We ran r2SCAN on HSE06 geometries on the O_N–Zn_Al center in wurtzite aluminum nitride (charge +1, spin 1/2, about Cs symmetry, nucleus: Al with 4 N at 1.87 to 1.91 Å, 1.91 Å from the atom with the most spin, mean of 2 alike) and found that its ²⁷Al nuclear quadrupole coupling constant (NQCC) is 4.01 MHz and its ∫(ρ↑ − ρ↓) dV over the atom's Voronoi cell is -0.003 electrons.